DFT results

monoclinic (P21/c) HfO2 with Cd on 3.12% of the cation sites and compensating vacancies on 1.56% of the O sites, stress-free, one quasi-random Hf31CdO63 cell by DFT-LDA (remark: not checked against measurements) → mean optical permittivity 4.95
Nb + La system (two neutral atoms in free space), lowest electronic state found, relative to the separate atoms by scalar-relativistic LDA (remark: not checked against measurements) → interaction energy (0.8 Å apart) 623.4 eV, interaction energy (0.9 Å apart) 393.2 eV, interaction energy (1 Å apart) 253.5 eV, interaction energy (1.1 Å apart) 162.4 eV, interaction energy (1.2 Å apart) 104.8 eV, interaction energy (1.3 Å apart) 66.52 eV
diamond cubic Si, C<sub>i</sub> defect, in its lowest form at each charge by DD-r²SCAN → lowest principal value of the elastic dipole (positive if it expands the crystal) (charge 0) -5.0 eV, middle principal value of the elastic dipole (positive if it expands the crystal) (charge 0) 4.2 eV, highest principal value of the elastic dipole (positive if it expands the crystal) (charge 0) 15.4 eV
wurtzite ZnO in P63mc, Ge on Zn's site by r²SCAN with HSE06 band edges + a hydrogenic model with r²SCAN's band mass (remark: the host's gap may be too narrow) → transition level above valence band (+2/+1) 2.41 eV, transition level below conduction band (+2/+1) 0.13 eV, transition level above valence band (+1/0) 2.51 eV, transition level below conduction band (+1/0) 0.03 eV
the reaction SiHN(CH3)2* → SiN(CH3)2* + H* on Si-terminated tetragonal WSi2(112) by r²SCAN+rVV10//rev-vdW-DF2 (remark: the same calculation in rev-vdW-DF2 missed its lab check; the surface itself rearranges; the barrier may be too low, as DFT didn't follow the whole path) → activation barrier from the adsorbed reactant 1.03 eV
triclinic ordered Hf<sub>0.5</sub>Zr<sub>0.5</sub>O<sub>2</sub> in P-1, La<sub>Zr</sub> defect, an ordered alloy by HSE06 hybrid DFT → distance from the La atom to its nearest neighbour, O (charge +1) 2.23 Å, displacement of the La atom from the lattice site (charge +1) 0.22 Å, distance from the La atom to its nearest neighbour, O (charge -1) 2.24 Å, displacement of the La atom from the lattice site (charge -1) 0.10 Å
*CH<sub>3</sub>C(CH<sub>2</sub>)N → *CH<sub>3</sub>C(CH)N + *H over Mo(110) by optB88-vdW//rev-vdW-DF2 (remark: not checked against measurements) → reaction energy (each species adsorbed separately) -0.41 eV
amorphous InGaZnO<sub>4</sub>, O atom (bonded to 1 In, 1 Ga and 1 Zn; 3.47 Å from the defect) at interstitial H (charge -1; as a hydroxyl; nearest metals Zn at 2.4 Å, Zn at 2.6 Å, In at 2.8 Å, In at 2.8 Å and In at 2.9 Å) by r2SCAN meta-GGA (remark: not checked against measurements; a learned potential made the glass; it may ionize in a larger cell; metals trap two of the electrons, and in HSE06 such forms are almost never as stable as charge +1; without the cell's charged background, about 0.2 eV higher per unit of positive charge; with the core hole its sign may differ) → initial-state O 1s binding-energy shift (relative to its element's mean in the defect-free film) -0.32 eV, initial-state O 1s binding-energy shift (relative to the same atom without the defect) 0.02 eV
SiO<sub>2</sub>(101) surface (α-cristobalite) bearing 4.9 OH/nm² as single silanols, reaction Mg-O-H* + HfCl4 → Mg-O-HfCl3* + HCl (next cycle's ligand exchange; following O-H* + MgCp2 → O-Mg(C5H5)* + CpH and then O-Mg(C5H5)* + H2O → O-Mg(OH)* + CpH; the grafted Mg is bonded to two O and one OH of the surface), 1.63 nm² cell by r²SCAN+rVV10 (remark: not checked against measurements; the reference surface relaxed to a lower form) → reaction energy (from the separated reactants to the separated products, at the best site found) -0.22 eV
hexagonal MoP in P-6m2, Ru<sub>i</sub> defect by r2SCAN meta-GGA → Bader charge of Ru -0.72 e, magnetic moment of Ru 0.0 μB, relaxation volume 21.1 Å³, shortest Ru-P distance 2.13 Å, shortest Ru-Mo distance 2.61 Å
single niobium adatom on suspended monolayer WS<sub>2</sub> (1H polytype) without defects by HSE06+rVV10 on r²SCAN+rVV10 geometries (remark: not checked against measurements; a trap on the path costs more to leave; assumes that the spin changes freely) → barrier to pass through the sheet from where it lands 2.56 eV
a free-standing (100) film of 8 cation layers cut from tetragonal (P42/nmc) HfO2, indexed on a 3.6 × 3.6 × 5.2 Å cell, with 3 × (O replaced by 2 F) on each face per 37 Å² cell by r²SCAN+rVV10 (remark: not checked against measurements; it may have no barrier to the lower form; only metastable) → mean bond length of F bound to 1 cation (at the face with the higher vacuum level) 1.89 Å, mean Bader charge of F bound to 1 cation (at the face with the higher vacuum level) -0.66 e, mean bond length of F bound to 3 cations (at the face with the higher vacuum level) 2.28 Å, mean Bader charge of F bound to 3 cations (at the face with the higher vacuum level) -0.78 e, mean bond length of O bound to 3 cations (at the face with the higher vacuum level) 2.06 Å, mean Bader charge of O bound to 3 cations (at the face with the higher vacuum level) -1.26 e
gaseous Ta(NEtMe)2, name: bis(ethylmethylamido)tantalum by ωB97M-V//ωB97X-D3(BJ) (remark: a ground state's spin is unsure) → Ta 5d share of the extra electron's orbital in the relaxed anion 92 %, root-mean-square radius of the extra electron's orbital in the relaxed anion 1.6 Å
gaseous CH3C≡CH, name: propyne by binary-encounter-Bethe (BEB) theory on Hartree-Fock orbitals with an ωB97M-V threshold (remark: not checked against measurements) → electron energy at the peak of the ionization cross section 72 eV
the gas-phase abstraction Rh(C2H4)2(acac) + H → Rh(CH3C(O)CHC(CH2)O)(C2H4)2 + H2, acac: acetylacetonate by r²SCAN-D4//ωB97X-D3(BJ) (remark: the same calculation in ωB97M-V missed its lab check on activation energies) → activation enthalpy at 298 K (from separated reactants, doublet path) -3.0 kJ/mol
bare Ru(0001), Si atom (in C2H6FSi; bonded to F and 2 C, and to Ru of the surface) of reacted SiMe3F (split into C2H6FSi (on Ru) and CH3 (on Ru)), coverage 0.99 per nm² by RPBE ΔSCF on r²SCAN+rVV10 geometries (remark: its lab check passed, but had no case like this; other products may be lower) → core-level Si 2p3/2 binding energy (from the Fermi level, calibrated to one measured line) 100.42 eV
Al-site Ti in the Σ5 (310)/[001] symmetric tilt GB of NiAl with the CsCl structure, 3.86 solute atoms per nm² by r2SCAN meta-GGA (remark: the solute changed the boundary's structure) → shortest Ti-Ni distance 2.43 Å, shortest Ti-Ti distance 2.86 Å, shortest Ti-Al distance 2.87 Å, expansion normal to the boundary, relative to the clean one 0.00 Å
gas-phase dissociative ionization e⁻ + GeMe3(SiMe3) → GeMe2(SiMe3) + CH3⁺ + 2 e⁻ by r²SCAN-D4//ωB97X-D3(BJ) (remark: not checked against measurements) → thermochemical threshold energy at 0 K 13.15 eV
MeOH adsorbed on bare NiSi(010), in the setting Pnma, whose b is the shortest axis, coverage 0.89 per nm², intact by vdW-DF2 (remark: the thin slab distorts; the surface is metastable, as it has a lower form) → shortest bond from adsorbate O to surface Si 1.98 Å
TaCoSi in Pnma, r2SCAN structure, axes b < a < c by r²SCAN + SOC + Boltzmann transport with a constant mean free path (remark: the same calculation in r2SCAN missed its lab check; the mean Hall coefficient's sign depends on the scattering that is assumed) → ordinary weak-field Hall coefficient at 295 K (negative if electron-like) (field along a) -14.1 ×10⁻¹⁰ m³/C, ordinary weak-field Hall coefficient at 295 K (negative if electron-like) (field along b) 13.5 ×10⁻¹⁰ m³/C, ordinary weak-field Hall coefficient at 295 K (negative if electron-like) (field along c) 12.7 ×10⁻¹⁰ m³/C, ordinary weak-field Hall coefficient at 295 K (negative if electron-like) (averaged over directions) 4.04 ×10⁻¹⁰ m³/C
beta-Si<sub>3</sub>N<sub>4</sub> in P6<sub>3</sub>/m, Cr<sub>Si</sub> defect, neutral, 2 unpaired electrons by HSE06 hybrid DFT → on-site force constant of Cr (softest direction) 26.4 eV/Å², on-site force constant of Cr (intermediate direction) 32.4 eV/Å², on-site force constant of Cr (stiffest direction) 34.7 eV/Å²
bare TiN(100), tetrakis(dimethylamido)zirconium adsorbed on a full inhibitor layer of acetic acid (bound by AcOH → C2H3O2* + ½ H2; 5.6 per nm²), less one molecule per cell,, 1.78 nm² cell by r²SCAN+rVV10 (remark: its electronic state is in doubt) → shortest distance from the molecule's H to the surface's Ti 2.45 Å, height of the precursor's Zr above the undisturbed layer's top heavy atom 1.5 Å, net Bader charge of the adsorbed molecule 0.02 e
cubic Nb in Im-3m, Si<sub>Nb</sub> defect by RPBE on r²SCAN geometries (remark: not checked against measurements) → solution energy (against bulk Si) -1.00 eV
amorphous TiO<sub>2</sub> film surface with an areal OH density of 4.1/nm², (1-ethyl-1,4-cyclohexadiene)(ethylbenzene)ruthenium adsorbed, 1.46 nm² cell, gas at 10 Pa by transition-state theory on optB88-vdW//r²SCAN+rVV10 (remark: not checked against measurements; crowded by its periodic images; one patch of a glass that a learned potential made) → log10 of the equilibrium fractional coverage by the intact molecule, ignoring reactions (250 °C) -0.2